First-principles data

At the rev-vdW-DF2 level, the dissociation of Rh(CH2CHCH2)3* into Rh(CH2CHCH2)2* and CH2CHCH2* on the Rh(111) surface precovered with CH2CHCH2 at 1.9 nm⁻² (slab area 1.57 × 10⁻¹⁴ cm² per cell) (remark: the barrier may be far too high, as the path may not begin at the reactant's lowest pose; DFT didn't follow the whole path) shows a Rh–C distance in the transition state, breaking bond of 2.45 Å, an absolute value of the transition-state imaginary frequency, frozen slab of 5 cm⁻¹, a net charge on the adsorbate at the saddle point (Bader partitioning) of 0.09 e and a ZPE difference between transition state and initial state of 0.07 eV.